Computed values

* bare monoclinic ZrO2(-111), Br atom (bonded to 2 Zr of the surface) of reacted SiBr4 (split into Br3Si (on O and Zr) and Br (on Zr)), coverage 0.75 per nm²: r²SCAN+rVV10 (remark: other products may be lower) shortest adsorbate–surface Br–Zr distance 2.74 Å, d_max(Br–Zr) to the surface 3.22 Å, height z (z = 0 at the top heavy atom of the adsorbate-free surface) 1.1 Å